Calculated properties

Within r2SCAN meta-GGA, LuRhBi [P-62m] is found to have an energy of formation of -0.75 eV per atom.
TmBi<sub>2</sub>O<sub>4</sub>I [P4/mmm] was studied in GGA-PBE, where its energy of formation equals -1.92 eV per atom.